DFT results

Calculations on α-CsCl (Pm-3m) with r2SCAN yield a magnetic moment of 0.00 Bohr magnetons per atom.